DFT results

Formula & Symmetry & Theory & Result \\
\hline
monoclinic Au$_2$Nb$_3$Ta$_4$ & #12 & r²SCAN & electrons per atom (filled shells, Ta 5d) 4.0; band centre from the Fermi level (filled shells, Ta 5d) -2.03 eV; electrons per atom (filled shells, Nb 4d) 4.4; band centre from the Fermi level (filled shells, Nb 4d) -1.99 eV; electrons per atom (filled shells, Au 5d) 9.4; band centre from the Fermi level (filled shells, Au 5d) -5.62 eV \\
trigonal ZnBaOSe & #156 & r²SCAN & electrons per atom (filled shells, Se 4p) 5.2; band centre from the valence band top (filled shells, Se 4p) -1.68 eV \\
Pd3Pt3Ga2 & Pmmm & r²SCAN & electrons per atom (filled shells, Ga 4p) 2.0; band centre from the Fermi level (filled shells, Ga 4p) -4.37 eV \\
hexagonal Al$_3$Pt$_2$PdZr$_3$ & #189 & r²SCAN & electrons per atom (filled shells, Al 3p) 2.4; band centre from the Fermi level (filled shells, Al 3p) -3.15 eV \\